| Crystal | Functional | Remark | Result |
|---|---|---|---|
| single Mo adatom on one pseudomorphic layer of Co grown on Cu(111) | PBEsol | the added element's arrangement is assumed | nearest-neighbor Co distance at the lowest-energy site 2.16 Å; Δz from the clean surface's topmost atom, at the most stable binding site 1.40 Å; q_Bader at the most stable adsorption site 0.47 e; adatom local spin magnetic moment, magnitude, by Hirshfeld analysis at the energetically most favorable site 0.53 μ_B; energy cost of moving from the fcc to the hcp hollow -0.251 eV |
| a single Ag adatom on Co(0001) | RPBE | - | shortest interatomic distance to Co at the top of the lowest hopping barrier 2.60 Å; vertical distance above the clean surface's outermost atom at the saddle of the minimum-barrier hop 2.23 Å; atoms-in-molecules (AIM) charge at the saddle point of the minimum-barrier hop 0.00 e; absolute Hirshfeld spin moment of the adatom at the saddle point of the easiest hop 0.00 μ_B |